First-principles data

compound  space group  method  result  experiment
rhombohedral Cr$_2$Ta$_2$O$_{11}$  R$\bar{3}$m  DFT (r2SCAN)  calculated density 4.83 g/cm³; E$_{compound}$ − E$_{competing}$ phases -26 meV/atom; energy of cohesion 5.97 eV/atom  -
monoclinic SrLaMnNbO$_6$  Pc  DFT (r2SCAN)  calculated density 5.93 g/cm³; E$_{compound}$ − E$_{competing}$ phases -20 meV/atom; energy of cohesion 6.34 eV/atom  -
hexagonal Sc$_5$Ge$_3$  P6$_3$/mcm  DFT (r2SCAN)  calculated density 4.57 g/cm³; E$_{compound}$ − E$_{competing}$ phases -107 meV/atom; energy of cohesion 4.89 eV/atom; electronic DOS g(E$_F$) 0.55 per eV per atom  -
B2 ZrCo  Pm$\bar{3}$m  DFT (r2SCAN)  calculated density 7.54 g/cm³; E$_{compound}$ − E$_{competing}$ phases -128 meV/atom; energy of cohesion 5.53 eV/atom; electronic DOS g(E$_F$) 0.52 per eV per atom  density = 7.7 g/cm³
cubic PbPo  Fm$\bar{3}$m  DFT (r2SCAN)  calculated density 9.33 g/cm³; E$_{compound}$ − E$_{competing}$ phases -159 meV/atom; energy of cohesion 2.85 eV/atom  density = 9.6 g/cm³ (halite)
orthorhombic PbGa$_2$O$_4$  Ama2  r2SCAN+rVV10  calculated density 6.55 g/cm³; E$_{compound}$ − E$_{competing}$ phases 20 meV/atom; energy of cohesion 4.81 eV/atom  -
tetragonal TiCoGa$_5$  P4/mmm  DFT (r2SCAN)  calculated density 7.24 g/cm³; E$_{compound}$ − E$_{competing}$ phases -6 meV/atom; energy of cohesion 3.69 eV/atom; electronic DOS g(E$_F$) 0.35 per eV per atom  -
tetragonal BaLa$_2$O$_2$  I4/mmm  DFT (r2SCAN)  calculated density 4.33 g/cm³; E$_{compound}$ − E$_{competing}$ phases 15 meV/atom; energy of cohesion 5.55 eV/atom; electronic DOS g(E$_F$) 0.23 per eV per atom  -
orthorhombic ordered ScSe$_{0.75}$S$_{0.25}$  Cmmm  r2SCAN+rVV10  calculated density 4.77 g/cm³; E$_{compound}$ − E$_{competing}$ phases 36 meV/atom; energy of cohesion 5.41 eV/atom; electronic DOS g(E$_F$) 0.49 per eV per atom  -
orthorhombic RbHfF$_5$  Cmce  DFT (r2SCAN)  calculated density 5.71 g/cm³; E$_{compound}$ − E$_{competing}$ phases -24 meV/atom; energy of cohesion 5.50 eV/atom  -
Cu₂MgSiTe₄  I-42m, No. 121  r2SCAN+rVV10  calculated density 5.22 g/cm³; E$_{compound}$ − E$_{competing}$ phases 25 meV/atom; energy of cohesion 3.41 eV/atom  -
monoclinic HfTi$_2$N  C2/m  DFT (r2SCAN)  calculated density 7.94 g/cm³; E$_{compound}$ − E$_{competing}$ phases 80 meV/atom; energy of cohesion 6.18 eV/atom; electronic DOS g(E$_F$) 0.52 per eV per atom  -
rhombohedral Zn$_3$BeSe$_4$  R3m  DFT (r2SCAN)  calculated density 5.06 g/cm³; E$_{compound}$ − E$_{competing}$ phases 31 meV/atom; energy of cohesion 3.13 eV/atom  -
orthorhombic Pb$_2$Ga$_2$S$_5$  Pbca  r2SCAN+rVV10  calculated density 5.74 g/cm³; E$_{compound}$ − E$_{competing}$ phases -4 meV/atom; energy of cohesion 3.86 eV/atom  density = 5.85 g/cm³ (orthorhombic, calculated from lattice parameters, X-ray diffraction)
tetragonal AsPO$_5$  P4$_1$2$_1$2  DFT (r2SCAN)  calculated density 4.04 g/cm³; E$_{compound}$ − E$_{competing}$ phases 213 meV/atom; energy of cohesion 4.45 eV/atom  -
monoclinic BiIn$_2$GaS$_6$  P2$_1$/m  r2SCAN+rVV10  calculated density 4.99 g/cm³; E$_{compound}$ − E$_{competing}$ phases -3 meV/atom; energy of cohesion 3.65 eV/atom  -